Calculated properties

compound & space group & system & theory & result \\
\hline
TiNbTe & P4/nmm & - & HSE06+D3(BJ) & theoretical band gap Eg 0.00 eV \\
Ga₂In₂As₃Sb & P3m1 & - & hybrid DFT (HSE06) & lowest Γ-point phonon frequency excluding acoustic modes (imaginary reported as negative) 38.91 cm⁻¹ \\
Au₃Sn & Fm3̄m & - & hybrid DFT (HSE06) & average volume per atom 19.2 Å3/atom \\
ZnY2SiN4 & I-42m & on the lattice of ZnY2GeN4 & SevenNet-0 (machine-learned potential) & elastic stiffness c44 47.06 GPa; Poisson's ratio νH in the Hill approximation 0.357; longitudinal acoustic velocity (polycrystalline average) 5.979 km/s; transverse elastic wave velocity in the polycrystal 2.822 km/s; Debye temperature from elastic constants 381.1 K \\